Computed values

Task: estimate the r²SCAN result for EuMg2As2 (P-3m1).
Answer: ΔH_f -1.15 eV/atom

Q: What does r2SCAN+rVV10 give for FrAgPuSe3 (Cmcm)?
A: The ΔH_f is -1.31 eV/atom.